{"compound": "free-standing (010) nanosheet of β-Ga2O3 (C2/m) containing 10 layers of cations", "system": "planes indexed using lattice constants 12.2, 3.0, 5.8 Å, after adsorption of 4 H2O on each face of the 69 Å² cell", "method": "LDA on r²SCAN+rVV10 geometries", "remark": "not checked against measurements", "energy relative to the bulk β (C2/m) phase and free H2O at 0 K [meV per cation]": -42.6}